Calculated properties

Task: estimate the LAK on r²SCAN geometries result for an O atom (bonded to 4 Zn; 3.54 Å from the defect) at interstitial H (charge -1; as H on metal; nearest metals Zn at 1.6 Å, Zn at 1.7 Å, Zn at 3.2 Å, Zn at 3.2 Å and Zn at 3.2 Å) in a-Ga-Zn-O (cation ratio Ga:Zn = 1:5) (remark: such values missed their lab check; a learned potential made the glass; usually not the lowest form at this charge; the sign means little, as η is near 1).
Answer: ¹⁷O quadrupole coupling constant (C_Q) 2.18 MHz

Task: estimate the rev-vdW-DF2 result for In substituting for one Rh atom at a depth of 4.3 Å in Rh(111).
Answer: In height above the topmost atoms of the clean surface -4.31 Å, deviation of the indium atom from the regular lattice position 0.02 Å, shortest In–Rh distance 2.72 Å, Bader net atomic charge Q(In) 0.72 e and maximum atomic displacement d$_{max}$ in the host 0.11 Å

Task: estimate the rev-vdW-DF2 on r²SCAN+rVV10 geometries result for the reaction Ga-O + H2 → Ga-H + H-O of one molecule with one Ga-O bond in amorphous InGaZnO4 (at one 2.13 Å bond picked for a low transition state, with the attacked Ga bonded to 5 O, and the leaving O to 2 Zn, 1 In and 1 Ga at angles of 93°, 121° and 129° to the bond) (remark: not checked against measurements; a learned potential made the glass; the search is unsure in glasses with a metal).
Answer: reactant complex energy with respect to the isolated molecule and the empty glass 0.63 eV

Q: What does PBEsol (partly with r²SCAN force constants) + T-matrix and Boltzmann transport give for Hf on Ga's site in wurtzite GaN (P63mc) (charge +1, no free-carrier scattering, averaged over directions) (remark: the same calculation in r2SCAN missed its lab check on dopants that give free carriers; the defect's scattering is probably a little low; from a small supercell, whose images affect the defect strongly)?
A: The κ$_{L}$ at room temperature with 1 × 10¹⁷ defects/cm³ is 224 W/m-K, the lattice thermal conductivity at room temperature for a defect concentration of 1 × 10¹⁸ cm⁻³ is 219 W/m-K, the κ$_{L}$ at room temperature with 1 × 10¹⁹ defects/cm³ is 186 W/m-K, the lattice thermal conductivity (LTC) with 1 × 10^20 defects/cm^3 at room temperature is 101 W/m-K and the lattice thermal conductivity at room temperature for a defect concentration of 1 × 10²¹ cm⁻³ is 32.7 W/m-K.

Task: estimate the r²SCAN+rVV10 result for one Xe atom in non-crystalline Si$_{4}$O$_{5}$N$_{2}$ (at one cell's bottleneck, in a ring of 6 Si, 3 N and 3 O atoms, centred 1.94 Å from the nearest atom of the undisturbed glass, closest contact Xe to Si 2.79 Å, at the transition state) (remark: a learned potential made the glass).
Answer: highest harmonic frequency from the guest-only partial Hessian 180 1/cm and harmonic wavenumber ν̃ of the 2nd highest guest mode in a rigid glass matrix 170 1/cm

Task: estimate the DFT-HSE06 result for cubic La$_{3}$Te$_{4}$ (I$\bar{4}$3d) (geometry optimized at the r²SCAN level) (remark: without dispersion, so weakly bound layers or chains may lie too far apart).
Answer: product of bulk resistivity and electron mean free path, ρ₀λ, for constant mean free path 29.0 ×10⁻¹⁶ Ω m²

Task: estimate the harmonic transition-state theory on r²SCAN+rVV10//rev-vdW-DF2 result for CHNH$_{2}$(ads) → CHNH(ads) + H(ads) on NiSi(010) (Ni/Si termination, b < a < c) (remark: the same calculation in rev-vdW-DF2 missed its lab check on barriers).
Answer: log10 of the forward rate coefficient in s⁻¹ at 200 °C 5.5, log10 of the forward rate coefficient in s⁻¹ at 300 °C 6.8, log10 of the forward rate coefficient in s⁻¹ at 400 °C 7.8 and base-10 logarithm of the per-site reverse rate constant in s⁻¹ at 300 °C and unit coverages 2.9

Task: estimate the a collision-limit estimate on ωB97M(2)//PBE0-D3(BJ) result for the gas-phase reaction Ti(MeCp)(NEt2)3 → Ti(MeCp)(NEt2)2 + NEt2 (remark: not checked against measurements).
Answer: upper bound on log10(k∞/s⁻¹) at 200 °C -9.1, upper bound on log10(k∞/s⁻¹) at 300 °C -3.8 and upper bound on log10(k∞/s⁻¹) at 400 °C -0.1